DFT results

According to r²SCAN+rVV10, CuSe3Br in Pmna has a ΔHf of -0.2 eV atom⁻¹.
At the DFT-PBE level, cubic Pa3Sb4 in I-43d shows a ΔHf of -0.5 eV atom⁻¹.
According to optB86b-vdW, orthorhombic YTeSe4 in Cmc2_1 has a ΔHf of -0.7 eV atom⁻¹.
At the DFT-r2SCAN level, tetragonal Ta3Ba2K2O10 in I4/mmm shows a ΔHf of -3.0 eV atom⁻¹.
At the DFT-HSE06 level, YAgO2 in R-3m shows a ΔHf of -2.4 eV atom⁻¹.
At the DFT-r2SCAN level, delafossite copper indium oxide in R-3m shows a ΔHf of -1.3 eV atom⁻¹.
According to DFT-r2SCAN, rhombohedral LaRbO2 in R-3m has a ΔHf of -2.8 eV atom⁻¹.
According to r²SCAN+U, tetragonal strontium nickel tungstate has a ΔHf of -2.6 eV atom⁻¹.
According to DFT-r2SCAN, orthorhombic Pt2Pd2Se in Cmcm has a ΔHf of -0.1 eV atom⁻¹.
According to r²SCAN+rVV10, NbO2Br in Cmcm has a ΔHf of -2.4 eV atom⁻¹.
At the DFT-r2SCAN level, tetragonal NiLaSb2 in P4/nmm shows a ΔHf of -0.9 eV atom⁻¹.
According to DFT-r2SCAN, cubic rubidium magnesium trifluoride has a ΔHf of -3.5 eV atom⁻¹.